- N on O's site in amorphous InGaZnO4, at an O site originally bonded to Ga at 1.92 Å, Zn at 1.94 Å, Zn at 1.99 Å, Zn at 2.06 Å: DFT-HSE06 (remark: a learned potential made the glass; not checked against measurements, and a related check on crystals missed; a single hole may be bound too weakly; one site in one model) effective correlation energy U -0.35 eV